DFT results

Crystal  Space group  Theory  Result
AgBiO5V  C2/c, no. 15  DFT-r2SCAN  field gradient Vzz (Ag) 11.3 ×10²¹ V/m²; field gradient's asymmetry (Ag) 0.90; field gradient Vzz (Bi) -34.3 ×10²¹ V/m²; field gradient's asymmetry (Bi) 0.11; quadrupole coupling size (Bi) 350 MHz; highest NQR line (Bi) 58.2 MHz
Tl3(SeO4)F  P-43m  DFT-r2SCAN  volume 20.4 Å³/atom
CoTi4Zr  C2/m, no. 12  DFT-r2SCAN  states at the Fermi level 0.85 per eV per atom
Mo4Na4O16Zr  I41/a, no. 88  DFT-HSE06  theoretical least direct gap 5.11 eV; theoretical band gap with spin-orbit coupling 5.11 eV
Ba3Ge2O8Zn  P-3m1, no. 164  DFT-HSE06  theoretical band gap 5.15 eV
Ni2Pd13  P-1, no. 2  DFT-r2SCAN  volume 14.5 Å³/atom
Cr2MgO6  Amm2, no. 38  r²SCAN+U  hole mass (along b) 3.6 m_e; hole mass (along a) 19 m_e
Hf2Co3Si4  Pbcn  DFT-r2SCAN  mean Bader charge (Hf) 1.60 e; mean Bader charge (Co) -0.78 e; mean Bader charge (Si) -0.21 e
Y3Ag2Ga  P-3m1  DFT-r2SCAN  wavelength (dip in reflectance) 410 nm; reflectance (dip in reflectance) 41 %
Zr9S2  I41/amd  DFT-r2SCAN  interband ε2 (0.5 eV) 84; interband ε2 (0.75 eV) 63; interband ε2 (1 eV) 42; interband ε2 (1.25 eV) 33; interband ε2 (1.5 eV) 32; interband ε2 (2 eV) 23
CuZn11Zr  C2/m, no. 12  DFT-r2SCAN  mean Bader charge (Zr) 1.46 e; mean Bader charge (Cu) -0.33 e; mean Bader charge (Zn) -0.10 e
Br6Cs2EuLi  Fm-3m, no. 225  r²SCAN+rVV10  elastic constant (C11) 36.3 GPa; elastic constant (C12) 14.3 GPa; elastic constant (C44) 10.8 GPa